DFT-HSE06 run on monoclinic Hg8Cd7PdO16 (C2/m, No. 12) finished: volume = 16.0 Å³/atom
DFT-r2SCAN run on monoclinic Sm4Cd2PdPtO12 (P21/c, No. 14) finished: formation energy = -2.34 eV/atom